First-principles data

PBEsol ΔSCF on r²SCAN+rVV10 geometries run on adsorbate-free W(110), surface W atom (bonded to H and 10 W; level with the adsorbate-free surface's top heavy atom; one of 2 alike) beside the adsorbed product of the step AlHMe2 → AlMe2* + H*, adsorbed at a surface density of 0.88 × 10¹⁴ per cm² (remark: its lab check passed, but had no case like this; the product may have lower forms) finished: binding energy of the W 4f7/2 photoemission line (zero at the Fermi level, calibrated using one measured line) = 31.21 eV, EB(W 4f7/2) − EB(substrate W 4f7/2) = -0.18 eV